amorphous phase of InGaZnO₄ (270 K/ps quench), O atom (bonded to 4 In at 2.07 to 2.28 Å), defect-free, melt-quenched sample 7 / DFT (r2SCAN) (remark: such values missed their lab check; a learned potential made the glass) / C_Q (e²qQ/h) of ¹⁷O 2.71 MHz / electric field gradient asymmetry parameter 0.70
amorphous In-Ga-Zn oxide (In:Ga:Zn = 2:2:1), O atom (bonded to 1 In, 2 Ga and 1 Zn at 1.93 to 2.16 Å), defect-free, quenched sample 3 / LAK on r²SCAN geometries (remark: such values missed their lab check; a learned potential made the glass) / C_Q (e²qQ/h) of ¹⁷O 3.49 MHz
amorphous 1:3:6 indium-gallium-zinc oxide, O atom (bonded to 1 Ga and 2 Zn at 1.85 to 1.94 Å) (the higher in coupling of 2 such), defect-free, melt-quenched sample 3 / LAK on r²SCAN geometries (remark: such values missed their lab check; a learned potential made the glass) / C_Q (e²qQ/h) of ¹⁷O 5.47 MHz
amorphous 4:2:3 indium-gallium-zinc oxide, O atom (bonded to 3 In and 1 Ga at 2.01 to 2.36 Å), defect-free, melt-quenched sample 4 / LAK on r²SCAN geometries (remark: such values missed their lab check; a learned potential made the glass) / C_Q (e²qQ/h) of ¹⁷O 2.95 MHz
amorphous In-Ga-Zn oxide (In:Ga:Zn = 3:1:1), O atom (bonded to 2 In and 1 Ga at 1.89 to 2.12 Å), defect-free, quenched sample 3 / r²SCAN with semicore states (remark: such values missed their lab check; a learned potential made the glass) / C_Q (e²qQ/h) of ¹⁷O 3.47 MHz
amorphous 2:1:2 indium-gallium-zinc oxide, O atom (bonded to 1 In, 1 Ga and 2 Zn at 1.90 to 2.18 Å), defect-free, melt-quenched sample 1 / HSE06 on r²SCAN geometries (remark: such values missed their lab check; a learned potential made the glass) / C_Q (e²qQ/h) of ¹⁷O -2.88 MHz
amorphous 2:1:1 indium-gallium-zinc oxide, O atom (bonded to 2 Ga and 1 Zn; 2.66 Å from the defect) at interstitial H (charge -1; as H on metal; nearest metals Ga at 1.7 Å, Ga at 1.7 Å, Ga at 2.8 Å, Ga at 3.1 Å and Zn at 3.3 Å) / HSE06 on r²SCAN geometries (remark: such values missed their lab check; a learned potential made the glass; usually not the lowest form at this charge; the sign means little, as η is near 1) / C_Q (e²qQ/h) of ¹⁷O -4.96 MHz
amorphous In-Ga-Zn oxide (In:Ga:Zn = 1:3:2), O atom (bonded to 1 In, 1 Ga and 2 Zn; 3.21 Å from the defect) at interstitial H (charge +1; as a hydroxyl; nearest metals Zn at 2.4 Å, In at 2.4 Å, Zn at 2.5 Å, Zn at 2.7 Å and Zn at 2.7 Å) / LAK on r²SCAN geometries (remark: such values missed their lab check; a learned potential made the glass) / C_Q (e²qQ/h) of ¹⁷O -2.65 MHz
amorphous 3:1:2 indium-gallium-zinc oxide, O atom (bonded to 2 In and 2 Zn; 3.04 Å from the defect) at an O vacancy (charge 0; the missing O was bonded to 3 In and 1 Zn; nearest metals Zn at 1.5 Å, In at 2.0 Å, In at 2.4 Å, In at 2.7 Å and In at 3.4 Å) / DFT (r2SCAN) (remark: such values missed their lab check; a learned potential made the glass; includes a lasting rearrangement of the glass) / C_Q (e²qQ/h) of ¹⁷O 2.96 MHz / electric field gradient asymmetry parameter 0.64
amorphous 1:2:1 indium-gallium-zinc oxide, O atom (bonded to 2 In and 2 Zn; 3.38 Å from the defect) at an O vacancy holding one H (charge -1; as H on metal; the missing O was bonded to 1 In, 2 Ga and 1 Zn; nearest metals Ga at 1.8 Å, In at 2.0 Å, In at 2.2 Å, Zn at 2.5 Å and In at 3.2 Å) / HSE06 on r²SCAN geometries (remark: such values missed their lab check; a learned potential made the glass; the structure isn't a minimum in HSE06; metals trap two of the electrons, and in HSE06 such forms are almost never as stable as charge +1; the sign means little, as η is near 1) / C_Q (e²qQ/h) of ¹⁷O -1.96 MHz
amorphous 1:1:4 indium-gallium-zinc oxide, O atom (bonded to 2 Ga and 2 Zn; 2.75 Å from the defect) at an O vacancy holding one H (charge -1; as H on metal; the missing O was bonded to 2 Ga and 1 Zn; nearest metals Ga at 1.8 Å, Zn at 1.9 Å, Ga at 2.7 Å, Ga at 3.1 Å and Ga at 3.4 Å) / DFT (r2SCAN) (remark: such values missed their lab check; a learned potential made the glass; it may ionize in a larger cell; metals trap two of the electrons, and in HSE06 such forms are almost never as stable as charge +1) / C_Q (e²qQ/h) of ¹⁷O 3.75 MHz / electric field gradient asymmetry parameter 0.35
amorphous 10:1:1 indium-gallium-zinc oxide, O atom (bonded to 3 In and 1 Ga at 1.87 to 2.25 Å), defect-free, melt-quenched sample 1 / r²SCAN with semicore states (remark: such values missed their lab check; a learned potential made the glass) / C_Q (e²qQ/h) of ¹⁷O 1.73 MHz
amorphous In-Ga oxide (In:Ga = 1:1), O atom (bonded to 2 In and 1 Ga; 3.50 Å from the defect) at an O vacancy (charge 0; the missing O was bonded to 1 In and 2 Ga; nearest metals Ga at 1.6 Å, In at 2.2 Å, Ga at 3.1 Å, Ga at 3.7 Å and In at 3.8 Å) / HSE06 on r²SCAN geometries (remark: such values missed their lab check; a learned potential made the glass) / C_Q (e²qQ/h) of ¹⁷O 5.54 MHz
a-In-Ga-O (cation ratio In:Ga = 3:1), O atom (bonded to 2 In and 1 Ga at 1.78 to 2.08 Å), defect-free, melt-quenched sample 4 / HSE06 on r²SCAN geometries (remark: such values missed their lab check; a learned potential made the glass) / C_Q (e²qQ/h) of ¹⁷O 6.00 MHz